Computed values

Task: estimate the AM05 result for AlSc₃O₆ (R3, rhombohedral) (-1.5% uniaxial strain along [0001]) (remark: doubtful).
Answer: average electron effective mass 2.59 m_0

Task: estimate the DFT-LDA result for PbPS3 (P21/c).
Answer: average electron effective mass 0.55 m_0

Task: estimate the revPBE+D3(BJ) result for Ga5AlN6 (Cm) (-1.2% uniaxial strain along [010]).
Answer: average electron effective mass 0.19 m_0

Q: What does rev-vdW-DF2 give for GaBN₂ (Pmm2, orthorhombic)?
A: The average electron effective mass is 0.47 m_0.

Q: What does DFT (PBE) give for ordered MgGa₀.₅Al₁.₅O₄ (C2/m, monoclinic) (-0.8% biaxial strain in the (100) plane)?
A: The average electron effective mass is 0.34 m_0.

Q: What does DFT (PBEsol) give for ZrSiC₂ (P6₃mc, hexagonal) (+2.4% biaxial strain in the (0001) plane)?
A: The average electron effective mass is 0.51 m_0.

Task: estimate the DFT (PBE) result for ordered Cd₀.₅Hg₀.₅InAlO₄ (Pm, monoclinic) (-1.6% biaxial strain in the (001) plane).
Answer: average electron effective mass 0.19 m_0

Task: estimate the DFT-LDA result for WMoO6 (P4212) (remark: doubtful).
Answer: average electron effective mass 0.20 m_0

Task: estimate the rVV10 result for Hf3ZrS8 (P-3m1).
Answer: average electron effective mass 0.71 m_0

Q: What does GFN1-xTB (tight binding) give for 8H-carborundum (-0.8% biaxial strain in the (0001) plane)?
A: The average electron effective mass is 0.54 m_0.
In experiments on unstrained SiC (phase not stated), the electron mass is 0.6 m_e (mean value).

Task: estimate the DFT (PBE) result for La₂PbSiO₆ (I4/m, tetragonal).
Answer: average electron effective mass 1.18 m_0

Q: What does vdW-DF-cx give for ordered Ba₀.₅Ca₀.₅HfO₃ (Fm-3m, cubic) (on the lattice of BaCaTi2O6)?
A: The average electron effective mass is 0.42 m_0.

Q: What does DFT (PBEsol) give for Ti2SnGeO8 (Cmm2)?
A: The average electron effective mass is 1.40 m_0.

Task: estimate the AM05 result for K2TaBiO6 (Fm-3m).
Answer: average electron effective mass 0.26 m_0

Task: estimate the WC result for chalcopyrite magnesium germanium diarsenide.
Answer: average electron effective mass 0.05 m_0

Task: estimate the DFT (PBE) result for an isolated sheet of ordered BiScSe₀.₅Te₂.₅.
Answer: average electron effective mass 0.18 m_0

Task: estimate the PBE+D4 result for ordered Na₃OBr₀.₅I₀.₅ (P4/mmm, tetragonal) (+0.5% biaxial strain in the (100) plane).
Answer: average electron effective mass 0.29 m_0

Q: What does DFT-LDA give for calomel (mercury monochloride) (+2% biaxial strain in the (100) plane, other dimensions held)?
A: The average electron effective mass is 0.69 m_0.

Task: estimate the DFT (PBE) result for rubidium fluoroborate (P4/mbm, tetragonal).
Answer: average electron effective mass 0.53 m_0

Q: What does DFT (PBEsol) give for CaPbZr2O6 (Pmm2) (remark: doubtful)?
A: The average electron effective mass is 0.90 m_0.

Q: What does revPBE give for ScCu₂InO₄ (P2/m, monoclinic) (-0.5% biaxial strain in the (001) plane)?
A: The average electron effective mass is 0.61 m_0.

Task: estimate the DFT (PBEsol) result for K2HF (P4/mmm) (+1% biaxial strain in the (110) plane).
Answer: average electron effective mass 0.73 m_0

Task: estimate the DFT (PBEsol) result for CdZnSiO₄ (Pmma, orthorhombic).
Answer: average electron effective mass 0.22 m_0

Q: What does rev-vdW-DF2 give for ordered MoSe₀.₂₅Te₁.₇₅ (Pm, monoclinic) (remark: doubtful)?
A: The average electron effective mass is 0.53 m_0.

Task: estimate the r2SCAN meta-GGA result for Zr₃Sn₃N₈ (R3, rhombohedral).
Answer: average electron effective mass 0.30 m_0

Q: What does DFT (PBE) give for ditantalum pentoxide (Pmmn, orthorhombic) (+2.25% uniaxial strain along [010]) (remark: doubtful)?
A: The average electron effective mass is 0.44 m_0.

Task: estimate the DFT (PBE) result for Cs₂BiAsO₄ (C2, monoclinic).
Answer: average electron effective mass 0.88 m_0

Task: estimate the r²SCAN+D3(BJ) result for KLaSn₂O₆ (P4/mmm, tetragonal).
Answer: average electron effective mass 0.22 m_0

Task: estimate the DFT (PBE) result for ordered Hf₀.₅Ti₀.₅O₂ (C2/m, monoclinic) (-1.5% uniaxial strain along [010]).
Answer: average electron effective mass 0.86 m_0

Task: estimate the PBE+U result for BaMgZrTiO6 (F-43m).
Answer: average electron effective mass 0.34 m_0

Task: estimate the AM05 result for zinc metasilicate (C2/m, monoclinic).
Answer: average electron effective mass 0.34 m_0

Task: estimate the DFT (PBE) result for Sc2YAlN4 (Cm).
Answer: average electron effective mass 0.28 m_0